DFT results

cubic TiH (space group #216)
functional: r2SCAN+rVV10
magnetization M: 0.0 μ_B/atom

Sr2Cu3Co2N3 (space group Pc)
functional: r²SCAN
magnetization M: 0.0 μ_B/atom

tetragonal LuMnAsTe (space group #129)
functional: r2SCAN+rVV10
magnetization M: 0.0 μ_B/atom

cubic Ti$_3$VMn$_2$C (space group #216)
functional: r²SCAN
magnetization M: 0.4 μ_B/atom